Computed values

Within r2SCAN + Boltzmann transport with a constant relaxation time, Bi6AgS9 in No. 12 (DFT-r2SCAN optimised structure, b0 < a0 < c0) (remark: this method missed its lab check on Hall coefficients for a constant mean free path; without dispersion, so weakly bound layers or chains may lie too far apart; a component's sign depends on the scattering that is assumed; so anisotropic that a polycrystal's value can lie far from the mean; numerically unsure, as it hardly conducts in one direction) is found to have an ordinary Hall effect (OHE) coefficient averaged over orientations at 295 K (weak field, negative for electrons) of -33.6 ×10⁻¹⁰ m³/C.

Within PBEsol + Boltzmann transport with a constant relaxation time, ZrIrSn in P-62c (r2SCAN structure) (remark: the same calculation in r2SCAN missed its lab check on Hall coefficients for a constant mean free path; so anisotropic that a polycrystal's value can lie far from the mean) is found to have an ordinary Hall coefficient for B ∥ a and ωcτ ≪ 1 at 295 K (RH < 0 for electrons) of -0.455 ×10⁻¹⁰ m³/C, a 295 K low-field ordinary Hall coefficient (B along c, electrons negative, holes positive) of -3.81 ×10⁻¹⁰ m³/C and an ordinary Hall effect (OHE) coefficient averaged over orientations at 295 K (weak field, negative for electrons) of -1.57 ×10⁻¹⁰ m³/C.

Within r2SCAN + Boltzmann transport with a constant relaxation time, CsCl-type AuY (after r2SCAN structural relaxation) (remark: this method missed its lab check on Hall coefficients for a constant mean free path) is found to have an ordinary RH at 295 K (low-field limit, negative if electron-like) of 0.530 ×10⁻¹⁰ m³/C.

michenerite (PdBiTe) (after r2SCAN structural relaxation) was studied in LAK + Boltzmann transport with a constant relaxation time (remark: the same calculation in r2SCAN missed its lab check on Hall coefficients for a constant mean free path; without dispersion, so weakly bound layers or chains may lie too far apart; the mean Hall coefficient's sign depends on the scattering that is assumed), where its ordinary RH at 295 K (low-field limit, negative if electron-like) equals -2.05 ×10⁻¹⁰ m³/C.